Simulation summary

Calculations on ordered Ta₀.₅Nb₀.₅C (P3m1, #156) (at the lattice parameters of TaNbN₂) with LAK yield an electronic DOS in a window of about ±0.2 eV centered on the Fermi energy of 0.614 states/eV per atom and an average vF of 4.340 10⁵ m/s.

With PBEsol, we obtain for SnGe (F-43m) (remark: without LO-TO splitting) a top zone-centre optical mode of 228 1/cm.